First-principles data

Zn3As2O8 (P-1) by DD-r2SCANH -> median photon energy of the optical transitions 13.49 eV
NaMg2InSe4 (Ama2, orthorhombic) by r2SCAN meta-GGA -> median photon energy of the optical transitions 6.127 eV
TiTeSe4O12 (P-1, triclinic) by DFT (PBEsol) -> median photon energy of the optical transitions 5.671 eV
Ca4H3F5 (P-43m) by r2SCAN+rVV10 -> median photon energy of the optical transitions 10.32 eV
In4Hf3O12 (P1, triclinic) by r2SCAN+rVV10 -> median photon energy of the optical transitions 9.008 eV
CoSb2-type RhP2 by HSE06 hybrid DFT -> median photon energy of the optical transitions 4.379 eV
Y3ScO6 (R-3, rhombohedral) by HSE06 hybrid DFT -> median photon energy of the optical transitions 10.38 eV
ZnInNO (Pca2_1, orthorhombic) by DFT (PBEsol) -> median photon energy of the optical transitions 3.580 eV
Mg8S6TeSe (I-42m, tetragonal) by r2SCAN50 -> median photon energy of the optical transitions 9.976 eV
Ba4SnTe3S12 (Pm, monoclinic) by HSE06 hybrid DFT (remark: doubtful: the result may have an error that comes from the set-up or the analysis) -> median photon energy of the optical transitions 4.608 eV
LaBiO2Br2 (P4mm, tetragonal) by TASK -> median photon energy of the optical transitions 8.059 eV
Cu2HgGeTeS3 (Cm, monoclinic) by HSE06 hybrid DFT -> median photon energy of the optical transitions 4.430 eV
MgHfN2 (Fdd2) by r2SCANh -> median photon energy of the optical transitions 7.623 eV
Li8SrCaBi4 (P2/m, monoclinic) by EV93 -> median photon energy of the optical transitions 2.910 eV
Ca3SbBr3 (Pm-3m, cubic) by HSE06 hybrid DFT -> median photon energy of the optical transitions 6.299 eV
CdZn4O5 (I-4, tetragonal) by r2SCAN meta-GGA (remark: doubtful: two programs disagree under PBEsol) -> median photon energy of the optical transitions 6.121 eV